DFT results

one-shot HSE06 on r2SCAN+rVV10 orbitals and geometries gives a free-standing (100) slab of antipolar orthorhombic (Pbca) ZrO₂ with 6 cation layers (indexing cell 10.1 Å × 5.3 Å × 5.1 Å, O-to-NH substitution density of 1 per 27 Å² per side) (remark: this method missed its lab check; sensitive to the arrangement of H; the k-mesh can miss a band edge) an IE from the bulk valence band edge (two-face mean) of 7.69 eV. r2SCAN+rVV10 predicts that HBr adsorbed on amorphous SiO2 with 4.1 F per nm² (coverage 0.69 per nm², intact) (remark: one small patch, and a learned potential made the glass; the surface is metastable, as it has a lower form) has a slab deformation energy of 0.01 eV, an energy cost of distorting the adsorbate from its free geometry to its adsorbed geometry of 0.00 eV, an interaction energy between the distorted adsorbate and distorted surface of -0.31 eV, a nonlocal vdW term of the adsorption energy of -0.17 eV, a ΔZPE of adsorption of 0.03 eV and a harmonic wavenumber of the highest-frequency adsorbate mode of 2602 cm^-1. r2SCAN with spin–orbit coupling + Boltzmann transport with a constant relaxation time predicts that Tl (Im-3m) (r2SCAN structure) (remark: the same calculation in r2SCAN missed its lab check on Hall coefficients for a constant mean free path; the lattice has imaginary phonons at 295 K in one or more functionals) has a low-field Hall coefficient R_0 at T = 295 K of 0.151 ×10⁻¹⁰ m³/C. r²SCAN gives MoSi₂ (I4/mmm) (C11b-type, stress-relaxed (110)[1-11] shear, constant hydrostatic P = 8 GPa, stress and strain referenced to the unsheared crystal at P) a strain enthalpy at 21% shear strain of 325.1 meV/atom, a strain enthalpy at 24.5% shear strain of 419.5 meV/atom, a strain enthalpy at 28% shear strain of 514.9 meV/atom and a strain enthalpy at 31.5% shear strain of 604.9 meV/atom.